First-principles data

rev-vdW-DF2 predicts that the band of the Ge-H stretch of GeH bonded to three Si (one mode per cell) at the reacting site after the step SiH4(g) → SiH3* + H* (at neighbouring atoms of two dimers in one row (bare Ge and bare Ge)) on clean Si(001)-2×1 (2.4 nm² cell) (remark: the product may have lower forms) has a harmonic wavenumber of 1959 cm-1.
PBEsol at r2SCAN's lattice gives a F-for-O substitution complexed with a C-for-Si substitution (F$_\text{O}$–C$_\text{Si}$) in alpha-quartz silica (charge -1, C1 symmetry, local vibrational mode: the 2nd highest of 3, in a phonon gap) (remark: its lab check passed, but had no case like this) a harmonic wavenumber of 905 cm-1.